Within DFT-PBE, ordered Hf0.5Zr0.5C(11-20) [#166] (film 9.9 angstroms in thickness) is found to have a N(E) within ~0.2 eV of E_F of 0.318 states/eV per atom.
IKPtS6 [#149] was studied in DFT (LDA) (remark: doubtful: the average over energy may be far from the value at the Fermi level itself, and can even change the other way), where its N(E) within ~0.2 eV of E_F equals 0.797 states/eV per atom.
A two-dimensional (2D) nanosheet of SSeTi [#156] (thickness of 4 layers) was studied in DFT (LDA), where its N(E) within ~0.2 eV of E_F equals 0.251 states/eV per atom.
Within DFT-r2SCAN, the (001) surface of NiCu2 [Immm] (11.2 Å film) (remark: doubtful) is found to have a N(E) within ~0.2 eV of E_F of 0.609 states/eV per atom.